First-principles data

* baddeleyite-type hafnia, lead dopant on a hafnium site, net spin 0 μB at charge 0 and 1 μB at charge -1: DFT-HSE06 (remark: one charge is never the lowest (negative U); such barriers missed their lab check, and real ones can be far lower) electron capture barrier from Marcus theory (initial charge state 0) 0.30 eV
* diamond cubic Si [Fd-3m], Sb on Si's site next to Se on Si's site, net spin 0 μB at charge +1 and 1 μB at charge 0: DD-r2SCAN (remark: it has rearranged away from the named sites; such barriers missed their lab check, and real ones can be far lower) electron capture barrier from Marcus theory (initial charge state +1) 0.11 eV
* beta-silicon nitride, rhenium dopant on a silicon site, net spin 0 μB at charge -1 and 1 μB at charge -2, in a metastable form at charge -2: DFT-r2SCAN (remark: one charge is never the lowest (negative U); the carrier changes its orbital on the way; such barriers missed their lab check, and real ones can be far lower) electron capture barrier from Marcus theory (initial charge state -1) 0.01 eV